Calculated properties

1. antifluorite K2Te, under biaxial strain of +2% in the (001) plane, other dimensions fixed: GW (G0W0 from PBEsol) theoretical Eg (direct) 3.584 eV